With ωB97X-D3(BJ), we obtain for gaseous In(allyl)Me2⁻ (doublet, rearranged, anion of: (allyl)dimethylindium) a shortest In–C distance of 2.223 Å. Calculations on gaseous In(MeCp)⁺ (doublet, cation of: (methylcyclopentadienyl)indium) with ωB97X-D3(BJ) (remark: a structure keeps a stray imaginary mode) yield a length of the shortest bond between central In and ligand C of 2.930 Å and a maximum centre-to-ligand In–C distance of 2.962 Å. With ωB97X-D3(BJ), we obtain for gaseous InMe2(OiPr)⁻ (doublet, anion of: isopropoxodimethylindium) a length of the shortest bond between central In and ligand C of 2.211 Å, a maximum centre-to-ligand In–C distance of 2.224 Å, an interatomic distance d(In-O) of 2.106 Å, a C-In-C bond angle of 114 degrees, a θ_min(C–In–O) of 102 degrees and a largest ∠C–In–O of 104 degrees. With ωB97X-D3(BJ), we obtain for gaseous InMe(iBu) (name: isobutyl(methyl)indium) a length of the shortest bond between central In and ligand C of 2.184 Å, a maximum centre-to-ligand In–C distance of 2.199 Å and a C-In-C bond angle of 123 degrees. Calculations on gaseous InMe2Ph with PBE0-D3(BJ) yield a smallest In-C interatomic distance, central atom to ligand of 2.155 Å, a r_max(In–C), central atom to ligand of 2.159 Å, a q_IAO of the central In of 0.97 e and a Q_Bader of the central In of 1.25 e. Calculations on gaseous InMe2(Me-amd)⁻ (doublet, rearranged, anion of: (N,N'-dimethylacetamidinato)dimethylindium) with ωB97X-D3(BJ) (remark: the ion is at best metastable) yield a shortest In–C distance of 2.215 Å and a shortest In–N distance of 2.205 Å. With PBE0-D3(BJ), we obtain for gaseous InCpCl2 a smallest In-C interatomic distance, central atom to ligand of 2.307 Å, a r_max(In–C), central atom to ligand of 3.280 Å, a smallest In-Cl interatomic distance, central atom to ligand of 2.309 Å, a r_max(In–Cl), central atom to ligand of 2.329 Å, a q_IAO of the central In of 1.01 e and a Q_Bader of the central In of 1.51 e. With ωB97X-D3(BJ), we obtain for gaseous InMe3⁺ (doublet, cation of: trimethylindium (TMIn)) a length of the shortest bond between central In and ligand C of 2.088 Å, a maximum centre-to-ligand In–C distance of 2.590 Å, a smallest angle between two In–C bonds at the same In atom of 96 degrees and a maximum C–In–C valence angle of 167 degrees.